Simulation summary

Ag2MgGeS4 in I-4, F on S's site; HSE06; (-/+) level relative to the valence band maximum: 1.67 eV; (-/+) level's depth below the conduction band minimum: 0.76 eV
rock-salt titanium carbide, dilute-limit P incorporation; r²SCAN (remark: it replaces C; with a chemical potential of -0.93 eV for the replaced atom); heat of solution with respect to the pure elemental solute: -0.01 eV